First-principles data

Formula	Symmetry	System	Functional	Remark	Binding energy (positive for attraction) [eV]
Cu	Fm-3m, no. 225	Mo_Cu + B_i defect complex, 2.29 Å pair in a 108-site cell, 3 host atoms common to both first shells, B–Cu coordination number 6	r2SCAN	not checked against measurements; the lone B has another site of nearly the same energy	0.529